compound  space group  system  method  remark  result
Zn₈Cu₃Sr₃  Immm, #71  Al substituting for Zn (4-fold site), 6.25% Al  DFT-HSE06  -  density of states within about 0.4 eV of the Fermi level 0.370 states/eV per atom
LiH₂N  C2/c, #15  two-dimensional crystal, 1 layer  evGW0@r²SCAN  doubtful  computed smallest direct gap 6.667 eV
AuNi₂Pt₃  P4/mmm, #123  (110) surface plane, 3.9 Å film  DFT-r2SCAN  -  work function 5.4 eV
Cr₁₅Sb  Cm, #8  middle pair  DFT-HSE06  doubtful: it includes the strain energy of another functional's geometry  interaction energy of the pair (negative for attraction) -0.136 eV
TaRhO₄  P2/c, #13  (001) surface plane, 7.7 Å film  DFT-PBEsol  -  work function 5.6 eV
Cu₂HfSc₃  P4/mmm, #123  (110) surface plane, 6.8 Å film  DFT-r2SCAN  -  surface energy 1.5 J/m2
Ag₂Au₃Sr  P6/mmm, #191  Cu substituting for Au, 1 in 18  DFT-r2SCAN  -  substitution energy 0.4 eV
AlPd₂Sc₄  R3̄m, #166  (0001) surface plane, 22.0 Å film  r²SCAN+rVV10  -  work function 2.8 eV
RhMo₄V₅  P4/mmm, #123  (110) surface plane, 8.6 Å film  DFT-HSE06  -  density of states within about 0.2 eV of the Fermi level 0.651 states/eV per atom
Cd3HgTe4  Pmm2  neutral Te vacancy (next to 2 Cd and 2 Hg), 32-atom cell, from the pure elements  SevenNet-0 (machine-learned potential)  -  formation energy 1.5 eV
TiCu2Al  P2/m  neutral Al-on-Ti antisite, 36-atom cell  DFT-r2SCAN  -  mean outward shift of the defect site's first shell of neighbours -0.019 Å; largest shift of a host atom 0.090 Å
Ir₄Co₄RhTi₃  P2/m, #10  -  DFT-PBEsol  doubtful: two programs disagree under PBEsol  magnetic moment 0.0 μB/atom
AlTi₇O₁₂  P1, #1  -  DFT-r2SCAN  -  density 4.589 g/cm³; mean distance to the nearest neighbour 1.960 Å; lattice constant a 5.200 Å; lattice constant b 5.207 Å; lattice constant c 7.405 Å; mean distance from Al to its 6 nearest neighbours 1.935 Å
rock-salt TiC  Fm-3m  Se substituting for C, 1 in 27  r²SCAN-L  -  density of states within about 0.4 eV of the Fermi level 0.186 states/eV per atom
AgBa₂O₂F  R3̄m, #166  -  SevenNet-0+D3(BJ) (machine-learned potential)  -  shear modulus (Hill average) 9.00 GPa; Young's modulus (Hill average) 25.32 GPa; elastic constant C11 65.91 GPa; elastic constant C12 49.56 GPa; elastic constant C13 34.92 GPa; elastic constant C33 49.19 GPa
LaCoNiP2  I-4m2  -  PET-OMat-S (machine-learned potential)  -  bulk modulus 109 GPa